CdHg2ZnTeS3 (Cm) was studied in LDA (remark: doubtful: it includes the strain energy of another functional's geometry), where its ΔE_mix vs. Cm CdHg2ZnTe4 and Cm CdHg2ZnS4 equals 54.95 meV per atom.